First-principles data

r²SCAN gives Pr$_2$O$_2$S (space group P$\bar{3}$m1, trigonal) (600 K) a lattice thermal conductivity of 6.5 W/(m K), an isotopically pure lattice thermal conductivity of 6.5 W/(m K), a lattice thermal conductivity in 100 nm grains of 4.3 W/(m K), a lattice thermal diffusivity of 3.1 mm²/s, an isochoric heat capacity of 2.07 MJ/(m³ K) and a heat capacity weighted anharmonic linewidth percent of frequency of 2.8.
r2SCAN+rVV10 predicts that defect chalcopyrite ZnGa$_2$Te$_4$ (remark: without LO-TO splitting) has a top optical phonon of 217 cm-1.